DFT results

At the HSE06-D3(BJ)//r2SCAN+rVV10 with a CCSD(T) cluster correction level, the etch step (*O)3SiF + H2S(g) → (*O)2SiF(SH) + *OH (H2S breaking the Si-O back bond) on α-cristobalite SiO2(101) surface with 4.9 single silanols/nm² (computational cell spanning 1.63 nm² in the surface plane) (remark: not checked against measurements) shows an adsorption energy before reaction (negative if bound) of -0.49 eV and a reaction energy (from the separated reactants to the product) of 1.28 eV.
At the rev-vdW-DF2//r2SCAN+rVV10 level, the etch step (*Si)2(*SiH)SiF + HF(g) → (*Si)2SiF2 + *SiH2 (HF breaking the Si-Si dimer bond; biaxially strained by -2%) on Si(100)-(2×1), with one H on each dimer atom (1.14 nm² cell) (remark: not checked against measurements) shows an adsorption energy before reaction (negative if bound) of -0.33 eV and a reaction energy (from the separated reactants to the product) of -1.36 eV.